DFT results

lead sesquioxide (Pb2O3) (P21/c, #14) by hybrid DFT (HSE06) => theoretical minimum direct energy gap 2.17 eV, theoretical E_g (with SOC) 1.97 eV
margarosanite (Ca2PbSi3O9) by Boltzmann equation in r2SCAN => coherence fraction κ_C/(κ_P + κ_C) at 300 K from r2SCAN BTE calculations 21.49 %, max/min LTC anisotropy at 300 K (DFT-r2SCAN + BTE) 1.55, r2SCAN BTE phonon thermal conductivity κ_ph in the direction of poorest heat conduction at 300 K 1.53 W m⁻¹ K⁻¹, mean phonon Γ/ω (r2SCAN, 300 K) 2.4 %, r2SCAN BTE lattice thermal conductivity at 300 K, averaged over x, y and z 1.86 W m⁻¹ K⁻¹
Li3TbTe3 (R-3, #148) by DFT (r2SCAN) => ion-clamped dielectric constant 5.91, min. optical phonon freq. (Γ point) 54 1/cm, frequency of the highest optical mode at the Γ point (LO–TO splitting included) 338 1/cm, mean wavenumber of the polar vibrational modes 120 1/cm
RbLa2Ag3Te8 (Cm, #8) by r2SCAN+rVV10 => atomic volume 33.0 Å3/atom
Ti5Ga3B (P63/mcm, #193) by DFT (r2SCAN) => modulus of rigidity (G) 101 GPa, E-modulus 240 GPa
CuIn2PSe2 (I-4m2) by Boltzmann equation in the hybrid HSE06 => relative coherence contribution to the lattice thermal conductivity at 300 K (BTE, HSE06) 1.03 %, ratio of largest to smallest principal lattice thermal conductivity at 300 K from the phonon Boltzmann equation at the HSE06 level 1.44, lattice thermal conductivity along the least conductive direction at 300 K (BTE, HSE06) 6.13 W m⁻¹ K⁻¹, mean relative phonon linewidth at 300 K (BTE, HSE06) 2.47 %, orientation-averaged phonon thermal conductivity at 300 K calculated with the HSE06 hybrid functional 7.92 W m⁻¹ K⁻¹
CuNiS2 (P3m1, #156) by r2SCAN+rVV10, with independent particles => extinction coefficient κ of the film at a wavelength of 365 nm 1.20, optical constant n of the film at a wavelength of 365 nm 1.63
NdZnGa3 (I4mm), (110) surface by DFT (r2SCAN) => electron work function 3.85 eV
ordered MoTe0.5Se1.5 (P3m1, #156) by an independent-particle absorption spectrum (r2SCAN, shifted to HSE06's gap) => theoretical absorption onset relative to the band gap 0.58 eV, birefringence Δn at 589 nm 1.025, n at 589 nm 4.49
Th3AsN3 (R-3) by DFT (r2SCAN) => theoretical electronic band gap 0.60 eV
SrHgSn (P63mc, #186) by DFT (r2SCAN) => crystal density 7.70 g/cm3, formation energy ΔE_cp relative to the most competing phases -33 meV atom⁻¹, cohesive energy 2.48 eV atom⁻¹, density of states at the Fermi level 0.08 per eV per atom
MoB3 (R-3m) by DFT (r2SCAN) => heat of formation -0.34 eV atom⁻¹